When H₄NF-III is calculated with HSE06, the lowest zone-center optical phonon frequency (negative if imaginary) is 212.6 1/cm.
When rhombohedral Ga₂RaH₆ [R3m] is calculated with rVV10, the lowest zone-center optical phonon frequency (negative if imaginary) is -286.0 1/cm.
We ran PBEsol on γ′-Ni3Al [Pm-3m] (+2% uniaxial strain along [001], other dimensions held) and found that its lowest zone-center optical phonon frequency (negative if imaginary) is 203.9 1/cm.
When monoclinic NiCuBa₂O₄ [C2/m] (-2% equibiaxial strain in (001)) is calculated with PBEsol, the lowest zone-center optical phonon frequency (negative if imaginary) is 38.19 1/cm.